SnSi5 (Amm2) / PET-MAD-S 1.6 (machine-learned potential) / formation energy 0.10 eV per atom
ordered Mg0.2Hg0.8S (Cm, no. 8), In on the Hg site (site 1 of 4), 1 of 12 replaced / PBE / lattice constant a 7.304 Å / lattice constant b 4.214 Å / lattice constant c 17.33 Å / mean distance from the doped site to its 4 nearest neighbours 2.526 Å / change in volume per atom 0.780 %
ordered Ti0.5Zr0.5Te2 (P2/m, no. 10), 2D form, 1L nanosheet / RPBE (remark: doubtful: the k-mesh, or the interpolation on it, may be too coarse) / density of states within about 0.2 eV of the Fermi level 0.302 states/eV per atom
AsBrZn2 (P2, no. 3) / LDA (remark: doubtful: it includes the strain energy of another functional's geometry) / formation energy -0.38 eV per atom
magnesium antimonate (MgSb2O6) (P4_2/mnm, no. 136), Cl on the O site (site 1 of 2), 1 of 24 replaced / r²SCAN / lattice constant a 4.749 Å / lattice constant c 9.414 Å / mean distance from the doped site to its 3 nearest neighbours 2.378 Å / change in volume per atom 5.125 %
C16 RhZr2, Au on the Rh site, 1 of 8 replaced / AM05 / density of states within about 0.4 eV of the Fermi level 1.258 states/eV per atom
Hf3NbO8 (Pmm2, no. 25), neutral Hf vacancy defect (site 1 of 2), 24 atoms per supercell, pure elements as reference / PBEsol / formation energy 9.99 eV
Hf2Au (I4/mmm), (001) surface, 17.3 Å film / LDA / density of states within about 0.2 eV of the Fermi level 1.067 states/eV per atom
Sn2SiGe3 (Cm) / PBEsol / formation energy 0.07 eV per atom
Co3Ir2 (Immm, no. 71) / PET-OMat-S (machine-learned potential) (remark: without LO-TO splitting) / highest zone-center phonon frequency 241 cm⁻¹
ordered Si1.5Ge0.5C (I-4m2, no. 119), (100)-oriented surface, 9.8 Å thick layer / revPBE+D3(BJ) / density of states within about 0.2 eV of the Fermi level 0.124 states/eV per atom
titanium aluminium carbide 312 MAX phase / revPBE (remark: doubtful: the average over energy may be far from the value at the Fermi level itself, and can even change the other way) / density of states within about 0.4 eV of the Fermi level 0.318 states/eV per atom
MnP-type NiSi (Pnma), (001) surface, 13.8 Å film / PBE (remark: doubtful: it includes the strain energy of another functional's geometry) / surface energy 1.88 J/m²
calcium dichloride (CaCl2) (R-3m, no. 166), 2D form, N = 2 layers / rev-vdW-DF2 / ionization potential 8.17 eV
HfN3TiZr (P3m1, no. 156), neutral Ti on the Hf site, 24 atoms per supercell, pure elements as reference / SevenNet-l3i5 (machine-learned potential) / formation energy 0.22 eV
CoFe (Cmmm) / RPBE / net magnetic moment 2.23 μB per atom [experiment: CoFe (ordered CsCl type, Pm-3m): saturation moment per atom 2.5 μB (298 K, atomically ordered, approximate value)]
ordered In0.2Al0.8Sb (R3m, no. 160), (11-20)-oriented surface, 6.7 Å thick layer / r²SCAN / ionization potential 5.07 eV
rock-salt cadmium(II) selenide, (001)-oriented surface, 11.5 Å thick layer / PW91 / work function 5.25 eV
ordered GaTe0.25Se0.75 (P3m1, no. 156), neutral Ga on the Se site (site 2 of 3), 32-site supercell / PBE+D3(BJ) / mean outward shift of the defect site's first shell of neighbours 0.036 Å / largest shift of a host atom 0.106 Å
Ta2Sn2Se7S, sheet / r²SCAN (remark: doubtful) / work function 5.29 eV
NbPdY, film with its surfaces parallel to the (110) planes, around 9 angstroms thick, outermost palladium swapped out for nickel / PBEsol / mean distance to the nearest neighbour 2.668 Å / height between the outermost atoms 7.333 Å / distance from a replaced site to the nearest atom of the rest of the film 2.486 Å
Ge2LaMn2 (I4/mmm, no. 139), (101)-oriented surface, 11.4 Å thick layer / LDA (remark: doubtful: it includes the strain energy of another functional's geometry) / surface energy 1.76 J/m²
MoS2Se2W (Pm, no. 6), neutral S vacancy defect (site 2 of 4), 24 atoms per supercell, pure elements as reference / MACE-MPA-0+D3(BJ) (machine-learned potential) / formation energy 3.32 eV
CdZn2SSe2 (Cm), (010) surface, 6.1 Å film / LDA / ionization potential 6.01 eV